Calculated properties

crystal  space group  system  functional  remark  net moment [μB/atom]  experimental value
tetragonal dicalcium manganate  I4/mmm  -  DFT-LDA  not the ground state  0.43  -
trigonal BaIrRhO$_{6}$  P$\bar{3}$1m  -  r2SCAN meta-GGA  -  0.02  -
MnAg2Sn  Fm-3m  on the lattice of MnPd2Sn  AM05  -  1.00  -
monoclinic Fe$_{2}$Mn  C2/m  uniaxial strain ∥ [010]: +3%  DFT (PBEsol)  -  0.00  -
hexagonal VCu$_{3}$  P6$_{3}$/mmc  -  HISS  not the ground state  0.73  -
rhombohedral Y$_{3}$Co$_{7}$Ni$_{2}$  R$\bar{3}$m  -  rev-vdW-DF2  -  0.59  -
monoclinic TiV$_{3}$O$_{8}$  Pm  +2.4% [100]/[010] shear strain  DFT (PBEsol)  -  0.25  -
rhombohedral GeCrF$_{6}$  R$\bar{3}$m  constrained to the GeWF$_{6}$ lattice  r2SCAN meta-GGA  -  0.50  -
Sr2CoZnO2S2  P3m1  -  B3PW91  -  0.38  -
tetragonal MnGe$_{2}$  P4/mmm  spins antiparallel between neighbouring (110) planes  r2SCAN meta-GGA  -  0.00  -
D03-ordered triiron aluminide  -  +1.5% [110] uniaxial strain, lateral dimensions fixed  DFT-LDA  -  1.30  unstrained Fe3Al (Fm-3m): saturation moment per atom = 1.3 μB
tetragonal gadolinium oxytelluride  I4/mmm  -  PBEsol+SOC  -  2.78  -
tetragonal BFO  -  +2.4% [110] uniaxial strain, lateral dimensions fixed  PBEsol+U  -  0.00  BiFeO3 (perovskite): saturation moment per atom = 0.01 μB (in a saturating field, 5 K, weak ferromagnetism of canted antiferromagnet, epitaxial film, SQUID magnetometry)
Pu2SOF2  P-4m2  P-4m2 order with 100% unlike pairs  r2SCAN meta-GGA  -  1.67  -
Sc4Ti2N  I4/mmm  -  PBEsol+SOC  -  0.57  -
orthorhombic Fe$_{2}$Co$_{3}$Ga  Cmmm  -  DFT (PBEsol)  -  1.61  -